formula, space group, functional, result
Bi₃₄Ir₃Br₃₇, P1, r2SCAN+rVV10, Bi 6s orbital occupancy per atom 1.9; occupied Bi 6s band center relative to the valence band maximum -10.53 eV; Bi 6p orbital occupancy per atom 2.6; Ir 5d orbital occupancy per atom 8.1; occupied Ir 5d band center relative to the valence band maximum -2.36 eV; Br 4p orbital occupancy per atom 5.4
Sc₆WSb₂, P6̄2m, DFT (r2SCAN), Sc 3d orbital occupancy per atom 1.8; normalized first moment of the occupied Sc 3d projected density of states about E_F -1.53 eV; W 5d orbital occupancy per atom 5.3; normalized first moment of the occupied W 5d projected density of states about E_F -1.45 eV; Sb 5s orbital occupancy per atom 1.6; normalized first moment of the occupied Sb 5s projected density of states about E_F -9.95 eV
LiPuZrSe₄, Imma, r2SCAN+rVV10, Pu 6d orbital occupancy per atom 2.1; Pu 5f orbital occupancy per atom 5.3; normalized first moment of the occupied Pu 5f projected density of states about E_F -0.98 eV; Zr 4d orbital occupancy per atom 2.6; Se 4p orbital occupancy per atom 4.6; normalized first moment of the occupied Se 4p projected density of states about E_F -3.09 eV
C₁₂H₁₆N₆NiO₂S₂, P1̄, r2SCAN+rVV10, Ni 3d orbital occupancy per atom 8.2; occupied Ni 3d band center relative to the valence band maximum -1.65 eV; C 2p orbital occupancy per atom 2.5; occupied C 2p band center relative to the valence band maximum -5.25 eV; O 2p orbital occupancy per atom 5.0; occupied O 2p band center relative to the valence band maximum -4.94 eV
Na2BiInBr6, R3, r2SCAN+rVV10, Br 4p orbital occupancy per atom 5.5; occupied Br 4p band center relative to the valence band maximum -2.44 eV
K2ThMo3O12, C2/c, DFT (r2SCAN), K 3p orbital occupancy per atom 6.0; occupied K 3p band center relative to the valence band maximum -11.25 eV; Th 6d orbital occupancy per atom 1.3; occupied Th 6d band center relative to the valence band maximum -3.65 eV; Th 5f orbital occupancy per atom 0.6; occupied Th 5f band center relative to the valence band maximum -2.43 eV
Ti₂Co, Fd3̄m, DFT (r2SCAN), Ti 3d orbital occupancy per atom 2.9; normalized first moment of the occupied Ti 3d projected density of states about E_F -1.75 eV; Co 3d orbital occupancy per atom 7.9; normalized first moment of the occupied Co 3d projected density of states about E_F -2.16 eV
Li2MgHfSe4, P2/m, DFT (r2SCAN), Hf 5d orbital occupancy per atom 2.6; Se 4p orbital occupancy per atom 5.0; occupied Se 4p band center relative to the valence band maximum -2.25 eV
LaY₄Cu₅, P4/mmm, DFT (r2SCAN), Cu 3d orbital occupancy per atom 9.7; normalized first moment of the occupied Cu 3d projected density of states about E_F -3.13 eV
CsV₂O₄(IO₃)₃, Ima2, DFT (r2SCAN), Cs 5p orbital occupancy per atom 6.0; occupied Cs 5p band center relative to the valence band maximum -5.93 eV; V 3d orbital occupancy per atom 2.9; occupied V 3d band center relative to the valence band maximum -3.63 eV; I 5p orbital occupancy per atom 2.2; occupied I 5p band center relative to the valence band maximum -5.25 eV
Mn₂CuSb₃, P4̄m2, DFT (r2SCAN), Sb 5p orbital occupancy per atom 3.6; normalized first moment of the occupied Sb 5p projected density of states about E_F -3.51 eV
La8SnSb3Te4, R-3m, r2SCAN+rVV10, La 5d orbital occupancy per atom 2.1; La 4f orbital occupancy per atom 0.2; normalized first moment of the occupied La 4f projected density of states about E_F -1.98 eV; Sn 5s orbital occupancy per atom 1.3; normalized first moment of the occupied Sn 5s projected density of states about E_F -6.92 eV; Sn 5p orbital occupancy per atom 3.0